{"compound": "amorphous In-Ga-Zn-O (In:Ga:Zn = 2:3:1)", "system": "O atom (bonded to 3 Ga; to 1 In and 3 Ga without the defect; 2.92 Å from the defect) at an O vacancy (charge +2; the missing O was bonded to 2 In and 1 Ga; nearest metals In at 2.1 Å, In at 2.4 Å, Ga at 2.8 Å, Ga at 3.1 Å and Zn at 3.3 Å)", "method": "r2SCAN meta-GGA", "remark": "such values missed their lab check; a learned potential made the glass; includes a lasting rearrangement of the glass", "quadrupole coupling C_Q of ¹⁷O [MHz]": 4.42, "field-gradient asymmetry η": 0.55}
{"compound": "amorphous In-Ga-Zn-O (In:Ga:Zn = 3:1:1)", "system": "O atom (bonded to 1 In, 2 Ga and 1 Zn; to 1 In and 2 Ga without the defect; 2.42 Å from the defect) at an O vacancy holding two H (charge 0; as two H on metals; the missing O was bonded to 2 In and 1 Ga; nearest metals In at 1.8 Å, Ga at 2.0 Å, In at 2.9 Å, Zn at 3.1 Å and In at 3.3 Å)", "method": "r2SCAN meta-GGA", "remark": "such values missed their lab check; a learned potential made the glass; includes a lasting rearrangement of the glass", "quadrupole coupling C_Q of ¹⁷O [MHz]": 3.97, "field-gradient asymmetry η": 0.59}
{"compound": "non-crystalline In-Ga oxide of metal composition In:Ga = 1:2", "system": "O atom (bonded to 3 In; 3.33 Å from the defect) at an O vacancy holding two H (charge 0; as two H on metals; the missing O was bonded to 1 In and 2 Ga; nearest metals Ga at 2.0 Å, Ga at 2.2 Å, In at 2.3 Å, Ga at 2.8 Å and Ga at 3.5 Å)", "method": "r2SCAN meta-GGA", "remark": "such values missed their lab check; a learned potential made the glass", "quadrupole coupling C_Q of ¹⁷O [MHz]": 4.94, "field-gradient asymmetry η": 0.25}
{"compound": "non-crystalline In-Zn oxide of metal composition In:Zn = 2:1", "system": "O atom (bonded to 3 In; 2.44 Å from the defect) at an O vacancy holding one H (charge -1; as H on metal; the missing O was bonded to 2 In and 2 Zn; nearest metals Zn at 1.8 Å, In at 1.8 Å, Zn at 2.3 Å, In at 2.3 Å and Zn at 3.3 Å)", "method": "LAK on r2SCAN geometries", "remark": "such values missed their lab check; a learned potential made the glass; the structure isn't a minimum in HSE06; it may ionize in a larger cell; metals trap two of the electrons, and in HSE06 such forms are almost never as stable as charge +1", "quadrupole coupling C_Q of ¹⁷O [MHz]": 3.74}
{"compound": "amorphous InGaZnO4 of low density (5.24 g/cm³)", "system": "O atom (bonded to 1 In, 1 Ga and 1 Zn; to 1 In, 1 Ga and 2 Zn without the defect; 3.38 Å from the defect) at interstitial H (charge +1; as a hydroxyl; nearest metals Zn at 2.4 Å, Zn at 2.4 Å, Zn at 2.7 Å, In at 2.8 Å and Ga at 2.9 Å)", "method": "r2SCAN meta-GGA", "remark": "such values missed their lab check; a learned potential made the glass; includes a lasting rearrangement of the glass; the sign means little, as η is near 1", "quadrupole coupling C_Q of ¹⁷O [MHz]": 4.65, "field-gradient asymmetry η": 0.92}
{"compound": "amorphous In-Ga oxide (In:Ga = 1:1)", "system": "O atom (neighbours Ga at 1.84 Å (which has 4 O), Ga at 1.86 Å (4 O), In at 2.16 Å (5 O); 3.61 Å from the defect) at an O vacancy (charge +2; the missing O was bonded to 1 In and 2 Ga; nearest metals Ga at 1.8 Å, In at 1.9 Å, Ga at 2.9 Å, Ga at 3.2 Å and In at 3.7 Å)", "method": "r2SCAN meta-GGA", "remark": "such values missed their lab check; a learned potential made the glass; the sign means little, as η is near 1", "quadrupole coupling C_Q of ¹⁷O [MHz]": 5.15, "field-gradient asymmetry η": 0.88}
{"compound": "amorphous In-Ga-Zn-O (In:Ga:Zn = 2:1:2)", "system": "O atom (bonded to 2 In and 2 Zn; 2.62 Å from the defect) at an O vacancy with one H 2.2 Å away (charge -1; as H on metal; the missing O was bonded to 3 In and 1 Ga; the metals nearest to the vacant site are Ga at 1.6 Å, In at 2.2 Å, In at 2.5 Å, In at 2.5 Å and Ga at 3.4 Å)", "method": "LAK on r2SCAN geometries", "remark": "such values missed their lab check; a learned potential made the glass; it may ionize in a larger cell; metals trap two of the electrons, and in HSE06 such forms are almost never as stable as charge +1", "quadrupole coupling C_Q of ¹⁷O [MHz]": 2.11}
{"compound": "amorphous Ga-Zn oxide (Ga:Zn = 5:1)", "system": "O atom (bonded to 3 Ga and 1 Zn; 2.90 Å from the defect) at an O vacancy (charge 0; the missing O was bonded to 3 Ga and 1 Zn; nearest metals Ga at 1.4 Å, Ga at 1.8 Å, Zn at 2.6 Å, Ga at 2.8 Å and Ga at 3.5 Å)", "method": "r2SCAN meta-GGA", "remark": "such values missed their lab check; a learned potential made the glass; includes a lasting rearrangement of the glass", "quadrupole coupling C_Q of ¹⁷O [MHz]": 2.82, "field-gradient asymmetry η": 0.80}
{"compound": "amorphous In-Ga-Zn-O (In:Ga:Zn = 1:4:1)", "system": "O atom (neighbours Ga at 1.81 Å (which has 4 O), In at 2.08 Å (5 O), In at 2.15 Å (6 O); 2.93 Å from the defect) at an O vacancy holding one H (charge -1; as H on metal; the missing O was bonded to 1 In, 2 Ga and 1 Zn; nearest metals Zn at 2.1 Å, In at 2.2 Å, Ga at 2.2 Å, Ga at 2.8 Å and Zn at 3.1 Å)", "method": "HSE06 on r2SCAN geometries", "remark": "such values missed their lab check; a learned potential made the glass; it may ionize in a larger cell; metals trap two of the electrons, and in HSE06 such forms are almost never as stable as charge +1", "quadrupole coupling C_Q of ¹⁷O [MHz]": 3.35, "field-gradient asymmetry η": 0.68}
{"compound": "non-crystalline Ga-Zn oxide of metal composition Ga:Zn = 1:2", "system": "O atom (bonded to 4 Zn; 2.73 Å from the defect) at an O vacancy holding two H (charge 0; as two H on metals; the missing O was bonded to 1 Ga and 3 Zn; nearest metals Ga at 1.8 Å, Zn at 2.1 Å, Zn at 2.2 Å, Zn at 3.1 Å and Zn at 3.2 Å)", "method": "LAK on r2SCAN geometries", "remark": "such values missed their lab check; a learned potential made the glass; includes a lasting rearrangement of the glass", "quadrupole coupling C_Q of ¹⁷O [MHz]": -2.30}
{"compound": "non-crystalline In-Zn oxide of metal composition In:Zn = 1:2", "system": "O atom (bonded to 2 In and 2 Zn; 3.05 Å from the defect) at an O vacancy holding one H (charge -1; as H on metal; the missing O was bonded to 2 In and 2 Zn; nearest metals In at 1.9 Å, Zn at 2.1 Å, Zn at 2.1 Å, In at 2.2 Å and Zn at 3.5 Å)", "method": "LAK on r2SCAN geometries", "remark": "such values missed their lab check; a learned potential made the glass; it may ionize in a larger cell; metals trap two of the electrons, and in HSE06 such forms are almost never as stable as charge +1", "quadrupole coupling C_Q of ¹⁷O [MHz]": -1.89}
{"compound": "non-crystalline Ga-Zn oxide of metal composition Ga:Zn = 2:1", "system": "O atom (bonded to 2 Ga and 1 Zn; 3.17 Å from the defect) at interstitial H (charge -1; as a hydroxyl; nearest metals Ga at 2.4 Å, Zn at 2.4 Å, Zn at 2.5 Å, Ga at 3.0 Å and Ga at 3.4 Å)", "method": "LAK on r2SCAN geometries", "remark": "such values missed their lab check; a learned potential made the glass; metals trap two of the electrons; includes a lasting rearrangement of the glass", "quadrupole coupling C_Q of ¹⁷O [MHz]": 4.72}